First-principles data

[r²SCAN] LaSc2Ge3 in P63/mmc (remark: the magnetic order is undecided): largest atomic moment = 0.12 μB, magnetisation = 0.04 T, size of the spin polarisation at Fermi level = 4 %
[HSE] VSi2O6 in C2/c, No. 15 (remark: the magnetic order is undecided): largest atomic moment = 0.75 μB, magnetisation = 0.00 T, lead of parallel spins over the best other order = 0.0 meV per magnetic atom
[r2SCAN+U] AlV2O4 in I41/amd, No. 141: largest atomic moment = 1.83 μB, magnetisation = 0.00 T, size of the spin polarisation at Fermi level = 0.00 %
[r²SCAN] FeIr5 in Cmmm, No. 65: largest atomic moment = 3.19 μB, magnetisation = 0.00 T, size of the spin polarisation at Fermi level = 0.00 %, lead of parallel spins over the best other order = -102 meV per magnetic atom